Simulation summary

| Formula | Space group | System | Method | Result |
|---|---|---|---|---|
| hafnium zirconium nickel silicide (Hf2ZrNiSi4) | Pmm2 | - | DFT-PBEsol | electronic DOS in a window of about ±0.2 eV centered on the Fermi energy 0.373 states/eV per atom |
| Ru2AgCu3 intermetallic | Amm2 | -1.5% uniaxial strain along [001] | DFT-HSE06 | calculated band gap Eg 0.00 eV |
| Ta7Co intermetallic | Pm-3 | - | PBEsol+DMFT | largest paramagnetic-state d-shell local moment at long times 0.199 μB; max. instantaneous d moment 1.552 μB; quasiparticle mass enhancement factor m*/mb 1.062 |
| Au2ZnGa3 intermetallic | P42/mcm | - | DFT-PBEsol | electronic DOS in a window of about ±0.4 eV centered on the Fermi energy 0.350 states/eV per atom; highest zone-center phonon frequency of the computed cell 186.3 cm^-1 |
| Sc2MnIr3 intermetallic | P-3m1 | - | DFT-r2SCAN | mean atomic volume 15.8 Å3/atom |
| Ba2ZrO2Se2 | I4/mmm | - | DFT-HSE06 | mean atomic volume 22.4 Å3/atom |
| barium titanium oxide (Ba6TiO8) | Fm-3m | - | DFT-PBEsol | formation energy from the elements -2.76 eV atom⁻¹ |
| manganese tin tantalum oxide (MnSn2TaO8) | Immm | - | DFT-PBEsol | electronic DOS in a window of about ±0.4 eV centered on the Fermi energy 0.139 states/eV per atom; spin polarization near EF 90.18 %; largest atomic spin magnetic moment 3.342 μB |